PBEsol ΔSCF on r²SCAN+rVV10 geometries predicts that a C atom (in CH3; bonded to 3 H, and to Si of the surface) of reacted AlHMe2 (split into CH4Al (on Si) and CH3 (on Si)) on pristine p(2×2)-reconstructed Si(100) with buckled dimers (coverage 0.85 per nm²) (remark: not checked against measurements; other products may be lower) has a core-level C 1s binding-energy shift (relative to C bonded to 3 H and Al in gaseous AlHMe2) of -0.89 eV.

DFT (PBEsol) predicts that Ar in an interstitial position (Ar<sub>i</sub>) in cubic In<sub>2</sub>O<sub>3</sub> (in the lowest form on its migration path) (remark: not checked against measurements) has a lowest eigenvalue of the elastic dipole tensor in charge state 0 (positive for lattice expansion) of 10.4 eV, an intermediate eigenvalue of the elastic dipole tensor in charge state 0 (positive for lattice expansion) of 26.0 eV and a maximum eigenvalue of the elastic dipole tensor P<sub>ij</sub> for q = 0 (positive = expansive) of 26.0 eV.

r2SCAN meta-GGA predicts that Li/B co-substituted wurtzite ZnO with cation-site fractions of 25% Li and 25% B (stress-free, one quasi-random Zn24Li12B12O48 cell) (remark: not checked against measurements) has a thickness-mode electromechanical coupling coefficient kt² of 7.0 %.

r²SCAN with semicore states predicts that an O atom (bonded to 2 In and 1 Zn at 1.92 to 2.15 Å) in amorphous InGaZnO_x (In/Ga/Zn molar ratio 3/1/1) (defect-free, quenched sample 1) (remark: such values missed their lab check; a learned potential made the glass) has a ¹⁷O quadrupolar coupling constant C_Q of 4.92 MHz.

HSE06 hybrid DFT gives a N-for-O substitution (N<sub>O</sub>) in hafnium zirconium oxide HfZrO<sub>4</sub> (space group Pc) (polar orthorhombic phase, Hf and Zr in alternate (001) planes, charge +2, spin 1/2, on the O site with 2 Hf and 1 Zr at a mean 2.11 Å, about C1 symmetry, nucleus: O with 2 Zr at 2.05 to 2.16 Å and 1 Hf at 2.10 Å, 2.57 Å from the atom with the most spin) a site-projected net spin of p character (PAW sphere) of 0.027 electrons.

harmonic transition-state theory on optB88-vdW//rev-vdW-DF2 predicts that HCHO(a) → CH<sub>2</sub>(a) + O(a) on the Al-terminated (110) face of Al<sub>3</sub>Ti (remark: the same calculation in rev-vdW-DF2 missed its lab check on barriers) has a log10 of the rate constant of the forward reaction in s⁻¹ at 200 °C of 9.3, a log10 of the rate constant of the forward reaction in s⁻¹ at 300 °C of 10.0, a log10 of the rate constant of the forward reaction in s⁻¹ at 400 °C of 10.5, a log10 of the reverse rate constant in s⁻¹ at 300 °C, per site at unit coverages of -7.1 and a log₁₀ of the surface reaction probability per collision from the gas phase at 300 °C of 0.0.

r2SCAN meta-GGA gives substitutional Cl on the O site in amorphous In-Zn-O (In:Zn = 1:3) (charge -1, as a chloride ion, with two electrons trapped near it, with Cl bonded to Zn at 2.21 Å, Zn at 2.39 Å, In at 2.52 Å, Zn at 2.55 Å) (remark: a learned potential made the glass; in a larger cell the conduction band may take its electrons) a highest harmonic vibrational frequency of the defect atoms (host fixed) of 310 1/cm and a Bader charge on that Cl atom of -0.65 e.

a collision-limit estimate on CCSD(T)//PBE0-D3(BJ) gives the gas-phase reaction HfF4(OMe2) → HfF4 + Me2O (remark: not checked against measurements) a log10 of an upper bound on the high-pressure rate constant in s⁻¹ at 200 °C of 7.3, a log10 of an upper bound on the high-pressure rate constant in s⁻¹ at 300 °C of 9.0 and a log10 of an upper bound on the high-pressure rate constant in s⁻¹ at 400 °C of 10.2.

scalar-relativistic r²SCAN gives an isolated Kr⁰–Bi⁰ atom pair (lowest electronic state found, spin-unrestricted) a twice the total spin projection (2S_z) at 3.75 Å of 3.

PBEsol on HSE06 geometries predicts that Co on Si's site in 4H-SiC (space group P63mc) (4H polytype, charge 0, spin 1/2, on the hexagonal site of Si, about Cs symmetry, nucleus: C with 4 Si at 1.87 to 1.89 Å, 4.76 Å from the atom with the most spin) (remark: may be spin-contaminated) has an isotropic HFCC for ¹³C of 6.97 MHz, a b(¹³C) (where A∥ = a + 2b) of 1.24 MHz and a net spin within the atom's Voronoi cell of 0.012 electrons.

r2SCAN meta-GGA gives P-doped 3C-SiC (F-43m, 4.5×10²⁰ cm⁻³, 0.926% of C sites substituted) (periodic array of neutral dopants, at the undoped r2SCAN lattice, no spin-orbit coupling) (remark: not checked against measurements) a host-core-aligned shift of the valence band maximum (VBM) with doping of -0.007 eV, a fraction of spectral weight preserved at the valence band edge of 99 %, a proportion of the VBM wavefunction residing on P of 1.0 %, a CBM energy of the doped crystal relative to the pristine CBM, after alignment at the host cores of -0.040 eV, a retained spectral weight at the conduction band minimum (CBM) of 99 % and a phosphorus character of the conduction band edge of 1.1 %.

rev-vdW-DF2 gives an adlayer of CH3C on Si-terminated NiSi2(111) (1.15 nm² cell) (remark: the surface itself rearranges) a work function at a coverage of 6.9 per nm² of 3.95 eV, a Δq<sub>Bader</sub> per adsorbate (mean, negative for electron gain) at 6.9 nm⁻² of -1.53 e, a work function at a coverage of 7.8 per nm² of 3.86 eV, a Δq<sub>Bader</sub> per adsorbate (mean, negative for electron gain) at 7.8 nm⁻² of -1.54 e, a work function at a coverage of 8.7 per nm² of 3.72 eV and a Δq<sub>Bader</sub> per adsorbate (mean, negative for electron gain) at 8.7 nm⁻² of -1.53 e.

LAK on r²SCAN geometries predicts that an O atom (bonded to 2 Ga and 2 Zn; to 1 In, 1 Ga and 1 Zn without the defect; 3.91 Å from the defect) at interstitial H (charge -1; as a hydroxyl; nearest metals Ga at 2.4 Å, Ga at 2.4 Å, In at 2.6 Å, In at 2.7 Å and In at 2.9 Å) in a-InGaZnO<sub>4</sub> cooled at a rate of 3 × 10¹² K/s (remark: such values missed their lab check; a learned potential made the glass; metals trap two of the electrons, and in HSE06 such forms are almost never as stable as charge +1) has a ¹⁷O quadrupolar coupling constant C_Q of -1.70 MHz.

PBEsol + Boltzmann transport gives alpha-NbPd<sub>3</sub> (remark: the same calculation in r2SCAN missed its lab check) a ρ<sub>ph</sub> along the a axis at 373 K of 13.8 micro-ohm cm, a c-axis phonon-limited resistivity at 373 K of 23.1 micro-ohm cm and a direction-averaged phonon-limited resistivity at 373 K of 15.9 micro-ohm cm.

r²SCAN ΔSCF on r²SCAN+rVV10 geometries predicts that an N atom (in C16H42N4Zr; bonded to H, 2 C and Zr) of reacted Zr(NEt2)4 (turned into C16H42N4Zr (with H2 from the slab, on O)) on α-cristobalite SiO2(101) with 4.9 single silanols per nm² (coverage 0.61 per nm²) (remark: not checked against measurements; other products may be lower) has a core-level N 1s binding-energy shift (relative to N bonded to 2 C and Zr in gaseous Zr(NEt2)4) of 3.14 eV, an initial-state part of the N 1s shift (relative to N bonded to 2 C and Zr in gaseous Zr(NEt2)4) of 3.18 eV and a final-state (screening) part of the N 1s shift (relative to N bonded to 2 C and Zr in gaseous Zr(NEt2)4) of -0.04 eV.

r²SCAN + T-matrix and Boltzmann transport predicts that a P-for-Al substitution (P<sub>Al</sub>) in wurtzite AlN (space group P6<sub>3</sub>mc) (neutral, 1e20 defects/cm³) (remark: this method missed its lab check) has a mean inverse phonon lifetime at 2 THz from defect-induced force-constant changes alone of 2.5 ns⁻¹, a mean inverse phonon lifetime at 3 THz from defect-induced force-constant changes alone of 23 ns⁻¹, a mean inverse phonon lifetime at 4 THz from defect-induced force-constant changes alone of 180 ns⁻¹, a mean inverse phonon lifetime at 6 THz from defect-induced force-constant changes alone of 120 ns⁻¹, a mean inverse phonon lifetime at 8 THz from defect-induced force-constant changes alone of 110 ns⁻¹ and a mean inverse phonon lifetime at 12 THz from defect-induced force-constant changes alone of 120 ns⁻¹.